First-principles data

| Formula | Symmetry | Theory | Remark | Result |
|---|---|---|---|---|
| monoclinic HfZrSe$_2$H$_4$ | Pm | HSE | - | density 7.441 g/cm³; mean distance to the nearest neighbour 2.167 Å; mean distance from Hf to its 6 nearest neighbours 2.086 Å; mean distance from Zr to its 6 nearest neighbours 2.097 Å |
| orthorhombic MnRe$_5$Cd$_2$Ge$_4$ | Cmmm | r²SCAN | not the ground state | density 11.64 g/cm³; mean distance to the nearest neighbour 2.610 Å; lattice constant a 5.417 Å; lattice constant b 9.592 Å; lattice constant c 8.243 Å; mean distance from Mn to its 10 nearest neighbours 2.697 Å |
| tetragonal Sc$_4$Ru$_8$Ga$_2$AlIn | I4/mmm | r²SCAN | - | density 8.640 g/cm³; mean distance to the nearest neighbour 2.678 Å; lattice constant a 6.248 Å; lattice constant c 12.50 Å; mean distance from Al to its 8 nearest neighbours 2.653 Å; mean distance from In to its 8 nearest neighbours 2.807 Å |
| monoclinic AlGaS$_2$I$_2$ | Pc | r2SCAN+D3(BJ) | - | density 3.878 g/cm³; mean distance to the nearest neighbour 2.352 Å; lattice constant a 6.403 Å; lattice constant b 9.046 Å; lattice constant c 6.405 Å; β of the conventional cell 106.8 ° |
| orthorhombic Hf$_2$Ag$_7$Au | Amm2 | r²SCAN | - | density 11.97 g/cm³; mean distance to the nearest neighbour 2.860 Å; lattice constant a 4.959 Å; lattice constant b 4.958 Å; lattice constant c 14.77 Å; mean distance from Au to its 10 nearest neighbours 2.879 Å |
| orthorhombic B$_4$AlSb$_3$As$_2$ | Imm2 | r²SCAN | - | density 5.359 g/cm³; mean distance to the nearest neighbour 2.204 Å; lattice constant a 3.665 Å; lattice constant b 19.02 Å; lattice constant c 5.205 Å; mean distance from Sb to its 2 nearest neighbours 2.295 Å |
| orthorhombic CdHg$_3$S$_2$SeTe | Amm2 | r²SCAN | - | density 7.015 g/cm³; mean distance to the nearest neighbour 2.620 Å; lattice constant a 4.354 Å; lattice constant b 8.705 Å; lattice constant c 12.30 Å; mean distance from Cd to its 4 nearest neighbours 2.668 Å |
| monoclinic Y$_3$In$_3$SeS$_5$ | Cm | GGA-PBEsol | - | density 4.690 g/cm³; mean distance to the nearest neighbour 2.820 Å; lattice constant a 6.794 Å; lattice constant b 11.77 Å; lattice constant c 7.865 Å; β of the conventional cell 106.7 ° |